Simulation summary

GFN1-xTB (tight binding) run on trigonal Ga3Al2BP6 (#156) finished: Hill-averaged shear modulus GH = 39.10 GPa, VRH-averaged elastic modulus E = 100.5 GPa, single-crystal elastic constant C11 = 130.5 GPa, single-crystal elastic constant C12 = 56.67 GPa, single-crystal elastic constant C13 = 41.79 GPa, single-crystal elastic constant C33 = 160.5 GPa